gas-phase ligand exchange TaH3Cp2 + Al(CH3)3 → TaH3(CH3)Cp + Al(CH3)2Cp / ωB97X-D3(BJ) / Ta-C distance (reacting bond in the first reactant): 2.38 Å / Ta-C Mayer bond order (reacting bond in the first reactant): 2.00 / Hirshfeld charge on the Ta in the first reactant: 0.25 e / Al-C distance (reacting bond in the second reactant): 1.96 Å / Al-C Mayer bond order (reacting bond in the second reactant): 1.05 / Hirshfeld charge on the Al in the second reactant: 0.59 e
the gas-phase protolysis Ta(CH3)3Cl2 + CH3C(O)OH → Ta(CH3C(O)O)(CH3)2Cl2 + CH4 / ωB97X-D3(BJ) / Ta-C distance (reacting bond in the first reactant): 2.14 Å / Ta-C Mayer bond order (reacting bond in the first reactant): 1.10 / Hirshfeld charge on the Ta in the first reactant: 0.68 e / H-O distance (reacting bond in the second reactant): 0.97 Å / H-O Mayer bond order (reacting bond in the second reactant): 0.95